First-principles data

We ran r2SCAN+rVV10//rev-vdW-DF2 on MoO2F* → MoOF* + O* on Mo(321) (remark: this method puts whole depositions too far uphill) and found that its Δ_rE for separately adsorbed species is -0.45 eV.
When the reaction MoCl5 → MoCl4* + Cl* at a full inhibitor layer of ethanol (bound by EtOH → C2H5O* + ½ H2; 4.2 per nm²) on Pt(111) (clean surface) (at a gas pressure of 10 Pa, in a 1.67 nm² simulation cell) is calculated with transition-state theory on r2SCAN+rVV10 (remark: not checked against measurements; from a constrained structure, not a true saddle; the product can fall back, so it assumes a further step that takes 1 s; the reference layer relaxed to a lower form; with estimated vibrations), the lg(r_net / s⁻¹) per site, competing pathways excluded, T = 250 °C is -1.6, the lg(r_net / s⁻¹) per site, competing pathways excluded, T = 400 °C is -4.2 and the lg(r_net / s⁻¹) per site, competing pathways excluded, T = 550 °C is -5.9.